Calculated properties

When InAlB2As4 [I-42m] is calculated with HSE06, the formation energy is -0.02 eV atom⁻¹.
When K2CdSiTe4 [I-42m] is calculated with r2SCAN, the formation energy is -0.76 eV atom⁻¹.
When AgCu2PTe4 [Ama2] is calculated with PBEsol (remark: doubtful: it relaxed to a cell whose proportions differ from the given one's by over 8%), the formation energy is 0.09 eV atom⁻¹.
We ran RPA@PBEsol on Mn3Cr5 [Im-3m] (remark: doubtful: it includes the strain energy of another functional's geometry) and found that its formation energy is 0.04 eV atom⁻¹.
We ran PET-OMat-S (machine-learned potential) on NbV2P [Cmcm] and found that its formation energy is -0.70 eV atom⁻¹.
We ran PBEsol on Sc2Ti2ReAl3 [I-4m2] and found that its formation energy is -0.39 eV atom⁻¹.
We ran PET-MAD-S 1.6 (machine-learned potential) on Na2Ga2SeTe3 [Fmm2] and found that its formation energy is -0.79 eV atom⁻¹.
We ran r2SCAN on MgAu2SiTe4 [I-42m] and found that its formation energy is -0.26 eV atom⁻¹.
We ran GAM on Sr2MgIn3 [Cm] (remark: doubtful: it includes the strain energy of another functional's geometry) and found that its formation energy is -0.07 eV atom⁻¹.
We ran SOGGA11 on Mn3GeN2 [P63/mmc] and found that its formation energy is -0.27 eV atom⁻¹.
When ordered Mg0.25Cd0.75HfN2 [C2] is calculated with HSE06, the formation energy is -0.99 eV atom⁻¹.
We ran r2SCAN+rVV10 on VMoB2 [Cc] (remark: doubtful: it includes the strain energy of another functional's geometry) and found that its formation energy is -0.73 eV atom⁻¹.